Computed values

Ti$_2$ZrN$_4$ (space group Cmcm, no. 63) / r²SCAN (remark: has imaginary modes) / largest imaginary phonon frequency: -34 1/cm
tungstia (space group P$\bar{4}$2$_1$m, no. 113) / r²SCAN (remark: has imaginary modes) / largest imaginary phonon frequency: -59 1/cm / maximum phonon frequency: 1089 1/cm / maximum ω$_{LO}$(Γ): 1060 1/cm
Ruddlesden–Popper Nb$_2$SrLi$_2$O$_7$ (space group I4/mmm, no. 139) / r²SCAN (remark: has imaginary modes) / largest imaginary phonon frequency: -106 1/cm / maximum phonon frequency: 901 1/cm / maximum ω$_{LO}$(Γ): 837 1/cm
InHg$_2$Cl (space group Cmcm, no. 63) / r2SCAN+rVV10 (remark: has imaginary modes) / largest imaginary phonon frequency: -35 1/cm / maximum phonon frequency: 144 1/cm